Computed values

At the r2SCAN meta-GGA level, Y5Ir4Sn (P4/mmm) shows a reflectance at 450 nm of 39 %, a reflectance at 550 nm of 49 %, a reflectance at 633 nm of 59 % and a reflectance at 650 nm of 61 %.
According to r2SCAN meta-GGA, Hf2GaAl5 (Pbam) has a reflectance at 450 nm of 50 %, a reflectance at 550 nm of 45 %, a reflectance at 633 nm of 50 % and a reflectance at 650 nm of 53 %.